| Formula | Space group | Case | Method | Remark | Result |
|---|---|---|---|---|---|
| SnTe5 | P-3m1, #164 | (10-11) slab | r2SCAN+rVV10 | perhaps lowered by a distortion | surface energy 0.3 J/m2 |
| Cs2Cu2TiSe4 | P42/mcm, #132 | - | hybrid DFT (HSE06) | - | theoretical band gap 2.2 eV |
| PbBi4Si5O18 | Pm, #6 | - | r2SCANh | - | net moment 0.0 μB/atom |
| Sr2CaTeO6 | P21/c | - | DFT (r2SCAN) | - | depth of the self-trapped hole's level 2.06 eV; hole self-trapping energy 0.749 eV |
| Ca23CrZr4O32 | P2/m, #10 | - | r2SCAN0 | - | volume 14 Å³/atom |
| 2H-BaNiO3 | P63/mmc | (10-10) surface | PET-MAD, on structures that it relaxed and DFT didn't | on (10−10), with the saddle 0.23 eV below the gas | barrier to splitting gaseous H2O by a learned potential, which relaxed the structures 0.00 eV |
| Pb2CdI6 | P-31m, #162 | - | r2SCAN+rVV10 | - | density 5.85 g/cm³; energy above competing phases 11 meV/atom; cohesive energy 2.52 eV/atom |
| Rb2PtAs2 | Cmcm | - | hybrid DFT (HSE06) | - | theoretical band gap 1.2 eV |